ordered Sc$_{2}$Hf$_{0.5}$Ti$_{0.5}$O$_{5}$ in Amm2 / TM (remark: doubtful: it includes the strain energy of another functional's geometry) / mixing energy relative to Sc$_{2}$TiO$_{5}$ and Sc$_{2}$HfO$_{5}$ in the Cmcm structure 1.625 meV atom⁻¹